First-principles data

formula  case  method  remark  result
fluorinated monoclinic HfO2(001) with 7.6 × 10¹⁴ bridging F atoms/cm²  O atom (bonded to O) of intact adsorbed O3, surface coverage 0.95 nm⁻²  r2SCAN+rVV10  one of several forms of this termination; the surface is metastable, as it has a lower form  O–O bond length 1.25 angstrom; height h above the top non-H atom of the adsorbate-free slab 1.1 angstrom
pristine In0.5Ga0.5As (110) facet  O atom (bonded to O, and to As of the surface) of intact adsorbed O2, surface coverage 0.69 nm⁻²  r2SCAN+rVV10  the alloy is an ordered stand-in; a bond of the surface opens  O–O bond length 1.50 angstrom; d(O–As_surf) 1.86 angstrom; height h above the top non-H atom of the adsorbate-free slab 0.1 angstrom
alpha-Al2O3  (Ga_Al + O_i) complex, charge state +1, C1 symmetry  HSE06 at r2SCAN's lattice  -  length of the defect's O-O bond 1.310 angstrom
pristine GaN (10-10) facet  O atom (bonded to O, and to N of the surface) of intact adsorbed O2, surface coverage 1.01 nm⁻²  r2SCAN+rVV10  -  O–O bond length 1.48 angstrom; d(O–N_surf) 1.45 angstrom; height h above the top non-H atom of the adsorbate-free slab 1.3 angstrom